Computed values

1. Li2Ca9Sn3O4 in Cmmm, (010) surface: r2SCAN+rVV10 work function Φ 1.8 eV
2. LiNiIn2 in Fm-3m, (110) surface, no spin: r2SCAN+rVV10 work function Φ 3.8 eV
3. NaCl-type YS (001): r2SCAN+rVV10 work function Φ 2.3 eV
4. PdPt2Si (151) in Cmcm, #63: r2SCAN meta-GGA work function Φ 5.3 eV
5. RuSc3Cl4 (100) in I4/m, #87: r2SCAN+rVV10 work function Φ 4.3 eV
6. NiZnAs in P-42m, (101) surface, no spin: r2SCAN meta-GGA work function Φ 4.5 eV
7. RhMg2N2 (001) in I4/mmm, #139: r2SCAN meta-GGA work function Φ 3.7 eV
8. Mn3O10Se3 (100) in C2/m, #12: r2SCAN meta-GGA work function Φ 4.7 eV
9. ordered RhIn0.5Ga0.5 (221) in Fm-3m, #225: r2SCAN+rVV10 work function Φ 4.7 eV
10. Ir3WY2 (01-12) in R-3m, #166: r2SCAN meta-GGA work function Φ 3.7 eV
11. Ti4Au6N3 in R-3m, (0001) surface: r2SCAN meta-GGA work function Φ 5.1 eV
12. TbCo2P in Pnma, (101) surface, no spin: r2SCAN meta-GGA work function Φ 2.7 eV